First-principles data

formula & space group & case & functional & remark & ionization potential [eV] & experiment \\
\hline
alpha-cristobalite silica & #92 & (100) facet, film thickness 4.9 Å & MS2 & - & 8.75 & SiO2 (amorphous): ionisation energy 9.4 eV \\
AlScYN3 & #156 & (11-20) facet, film thickness 7.9 Å & GGA-PBE & - & 3.10 & - \\
rutile germanium dioxide & #136 & (001) facet, film thickness 4.3 Å & HSE06@PBE & - & 8.24 & - \\
Al2TeSe & R3m & sheet, 3 layers & PBE+D3(BJ) & doubtful & 5.29 & - \\
Mg2PCl & #187 & (11-20) facet, film thickness 9.0 Å & GGA-PBEsol & - & 5.03 & - \\
tungsten trisulfide & #130 & isolated sheet, 1 layer thick & GGA-PBE & - & 5.82 & - \\
AlGaB2N4 & #8 & (010) facet, film thickness 5.7 Å & HSE06@PBE & doubtful: differences from other cells or methods may come from unequal k-meshes, smearings or other settings & 6.26 & - \\
ZrGe2SiO8 & Cmmm & (100) surface, 9.3 Å film & HSE06@PBE & - & 8.13 & - \\